Simulation summary

According to G0W0@ωB97X-D3(BJ)//ωB97X-D3(BJ), gaseous InMe(OtBu) (name: (tert-butoxo)(methyl)indium) (remark: not checked against measurements) has a vertical ionization energy from occupied level 1 (counted from the HOMO, degenerate levels as one) of 7.4 eV, a vertical ionization energy from occupied level 2 (counted from the HOMO, degenerate levels as one) of 9.2 eV, a vertical ionization energy from occupied level 3 (counted from the HOMO, degenerate levels as one) of 9.3 eV, a vertical ionization energy from occupied level 4 (counted from the HOMO, degenerate levels as one) of 9.8 eV, a vertical ionization energy from occupied level 5 (counted from the HOMO, degenerate levels as one) of 10.8 eV and a vertical ionization energy from occupied level 6 (counted from the HOMO, degenerate levels as one) of 11.4 eV.

At the DFT (r2SCAN) level, a defect pair of B on the Al site and Ge on the Al site (B(Al)–Ge(Al)) in AlN (charge state -1) (remark: such values missed their lab check) shows an initial-state shift in N 1s core-electron binding energy (ΔCEBE) from its perfect-crystal value, for a single atom 4.4 Å from the defect center of -0.59 eV.

At the r2SCAN with a full core hole level, an O atom (of a hydroxyl; neighbours Ga at 1.87 Å (which has 4 O), Ga at 2.19 Å (5 O); H at 0.972 Å; 0.97 Å from the defect) at interstitial H (charge +1; as a hydroxyl; nearest metals Ga at 2.3 Å, Ga at 2.8 Å, Ga at 2.9 Å, Zn at 2.9 Å and Ga at 3.1 Å) in gallium zinc oxide (amorphous, 5 Ga per 1 Zn) (1 eV line broadening, absolute energy scale set by the measured peak of ZnO) (remark: not checked against measurements; a learned potential made the glass) shows a cross section at the 1st of 2 maxima in the O K-edge NEXAFS spectrum of 1.50 Mb and a σ_peak (O K-edge, 2nd of 2 peaks) of 0.95 Mb.

At the DFT (PBEsol) level, diffusion of the Si vacancy along the coincidence interface of B20 CoSi(001) with N-terminated TiN(111) (periodic interface cell with 6:15 surface cells, 0° between the lattices, TiN strain 1.5% × -2.4%) (remark: the same calculation in r2SCAN missed its lab check; an idealized interface; not relaxed in its magnetic state; the interface was relaxed in a higher electronic state) shows a barrier height for diffusive migration along [100] of 1.35 eV, a barrier height for diffusive migration along [010] of 1.72 eV, an excess migration barrier over bulk for the easiest direction of 0.31 eV and a migration barrier in the easiest direction minus the bulk's, plus the segregation energy of -0.91 eV.

At the HSE06 (partly with r2SCAN force constants) + T-matrix level, Ge on In's site in zinc-blende InAs (F-43m) (charge +1) (remark: not checked against measurements; the defect's scattering is probably a little low; a charged defect's resonance can depend on the cell's size) shows a lowest resonance frequency in phonon scattering from the phase shifts, including broad resonances of 2.5 THz.

At the DFT (r2SCAN) level, a Si vacancy near the interface of nitrided SiO2 on Si0.75Ge0.25(110) strained to Si (2.7 Å from interface 1 on the Si₀.₇₅Ge₀.₂₅ side, 2×Ge + 2×Si neighbours, εF at the Si₀.₇₅Ge₀.₂₅ VBM, vs. Si) (remark: one site in one model; not checked against measurements) shows an E_f (q = -1) of 3.34 eV and an E_f (q = -2) of 4.00 eV.

At the CCSD(T)//ωB97X-D3(BJ) level, the gas-phase dissociative ionization e⁻ + GeMe3(iPr) → GeMe2(iPr) + CH3⁺ + 2 e⁻ (remark: not checked against measurements) shows a minimum energy thermochemically required for the reaction at 0 K of 13.28 eV.

According to r2SCAN ΔSCF, the nearest metal to an H on metal at an O vacancy holding one H (charge -1; with two electrons trapped on metals) in amorphous In-Ga-Zn oxide (In:Ga:Zn = 4:1:1) (remark: not checked against measurements; a learned potential made the glass; most sites may ionize in a larger cell; some sites aren't minima in HSE06; most sites are probably less stable than at charge +1) has a dispersion (1 s.d.) of gallium 2p core-level shifts among the 4 such sites occupied by gallium of 0.09 eV.

According to PBEsol on HSE06 geometries, a defect pair of Ge on the Ga site and Mn on the Ga site (Ge(Ga)–Mn(Ga)) in GaN (charge +1, spin 2, about C1 symmetry, nucleus: Ga with 4 N at 1.93 to 1.98 Å, 3.18 Å from the atom with the most spin) has an e²qQ/h for ⁶⁹Ga of 10.0 MHz and a N↑ − N↓ in the atom's Voronoi cell of 0.010 electrons.

At the DFT (r2SCAN) level, an In atom (with a share of the trapped electrons; neighbours O at 2.07, 2.24, 2.24 and 2.61 Å; nearest metal Zn at 2.80 Å; 2.66 Å from the defect) at interstitial H (charge -1; as a hydroxyl; nearest metals Zn at 2.5 Å, In at 2.7 Å, Zn at 2.7 Å, Zn at 2.8 Å and In at 3.1 Å) in amorphous indium gallium zinc oxide with an atomic ratio of In:Ga:Zn = 2:1:3 (remark: a learned potential made the glass; metals trap two of the electrons, and in HSE06 such forms are almost never as stable as charge +1; includes a lasting rearrangement of the glass) shows a s-electron gain inside the atomic sphere vs. the same atom with no defect of 0.21.

At the DD-PBE0 on HSE06 geometries level, Si on Hf's site next to Sn on Hf's site in monoclinic HfO2 (P21/c) (charge +1, spin 1/2, about C1 symmetry, nucleus: Si with 4 O at 1.64 to 1.67 Å, part of the defect, 2.84 Å from the atom with the most spin) shows a N↑ − N↓ in the atom's Voronoi cell of -0.006 electrons.

At the CCSD(T)//ωB97X-D3(BJ) level, the gas-phase electron-impact dissociative ionization TaCl₄(OH) + e⁻ → Cl⁺ + TaCl₃(OH) + 2e⁻ (remark: not checked against measurements) shows a minimum energy thermochemically required for the reaction at 0 K of 16.72 eV.

At the ωB97M-V//ωB97X-D3(BJ) level, the metathesis reaction Pt(CH₂CHCH₂)₂ + Ga(CH₃)₃ → Pt(CH₂CHCH₂)(CH₃) + Ga(CH₂CHCH₂)(CH₃)₂ in the gas phase (remark: not checked against measurements) shows a ΔH of reaction at 298 K of 127.1 kJ/mol, a Gibbs free energy change for the reaction at 100 °C and 1 bar of 110.0 kJ/mol, a Gibbs free energy change for the reaction at 200 °C and 1 bar of 105.7 kJ/mol, a Gibbs free energy change for the reaction at 300 °C and 1 bar of 101.5 kJ/mol and a Gibbs free energy change for the reaction at 400 °C and 1 bar of 97.3 kJ/mol.

According to PBE0-D3(BJ)//ωB97X-D3(BJ), the reactant complex of the gas-phase protolysis MoH2Cp2 + H2O2 → MoH(OOH)Cp2 + H2 (singlet) (remark: not checked against measurements) has an enthalpy relative to the separated reactants at 298 K of -34.1 kJ/mol.

According to PBEsol on HSE06 geometries, a defect pair of C on the O site and Sn on the Ga site (C(O)–Sn(Ga)) in β-Ga₂O₃ (C2/m) (charge 0, spin 1/2, on the Ga site with 6 O at a mean 2.00 Å and the O site with 3 Ga at a mean 1.87 Å, about Cs symmetry, nucleus: O with 3 Ga at 1.84 to 1.96 Å, 2.75 Å from the atom with the most spin) (remark: this charge is never the stable one) has an a_iso(¹⁷O) of -30.9 MHz, an anisotropic ¹⁷O hyperfine coupling constant b (A∥ = a + 2b) of -9.15 MHz, a quadrupolar coupling constant χ of oxygen-17 of 6.08 MHz and a N↑ − N↓ in the atom's Voronoi cell of 0.063 electrons.

At the harmonic transition-state theory on optB88-vdW//rev-vdW-DF2 level, the reaction MoO(acac)2* → MoO(acac)* + acac* on Mo(111) (acac: acetylacetonate) (remark: the same calculation in rev-vdW-DF2 missed its lab check on barriers; the saddle has no imaginary mode on a rigid slab; the barrier may be far too high, as the path may not begin at the reactant's lowest pose; DFT didn't follow the whole path) shows a 200 °C forward rate constant, log10(k/s⁻¹) of 9.2, a 300 °C forward rate constant, log10(k/s⁻¹) of 9.7, a 400 °C forward rate constant, log10(k/s⁻¹) of 10.1 and a log10 kb (s⁻¹ per site, unit coverages) at 300 °C of 5.7.